First-principles data

## MgCdHg3Te5 (space group Cm)
r2SCAN meta-GGA results
unit-cell parameter a: 8.030 Å
b-axis lattice constant: 13.91 Å
length of lattice vector c: 19.04 Å

## monoclinic Co2Pt2Ni7 (space group C2/m, monoclinic)
HSE06 hybrid DFT results
magnetic moment per atom: 0.96 μB per atom